Calculated properties

With DFT (LDA), we obtain for Co₂NiPd₃ [#156] (lattice fixed to that of Co₂NiCu₃) a density of states within about 0.2 eV of the Fermi energy of 0.998 states/eV per atom, a spin polarization around the Fermi energy of -57.21 % and a maximum local spin moment of 1.763 μB.